Q: What does DFT (PBEsol) give for GaAl3P2Sb2 [P-4m2]?
A: The hole effective mass (harmonic mean over directions) is 0.208 m0, the G_VRH is 36.17 GPa, the Hill-averaged Young's modulus is 92.11 GPa, the elastic stiffness coefficient c11 is 125.8 GPa and the elastic stiffness coefficient c12 is 30.19 GPa.

Task: estimate the DFT (PBEsol) result for barium metatantalate (BaTa2O6) [#12].
Answer: hole effective mass (harmonic mean over directions) 1.256 m0, G_VRH 44.35 GPa, Hill-averaged Young's modulus 114.8 GPa, Hill-averaged Poisson ratio 0.294 and polycrystalline longitudinal elastic wave velocity vl 4.631 km/s

Q: What does LDA+U give for the lithium iron oxide LiFeO3 [#148]?
A: The hole effective mass (harmonic mean over directions) is 2.588 m0 and the maximum spin magnetic moment on a single atom is 2.669 μ_B.

Task: estimate the PBEsol+D3 result for BaISe [#71] (remark: doubtful).
Answer: hole effective mass (harmonic mean over directions) 2.098 m0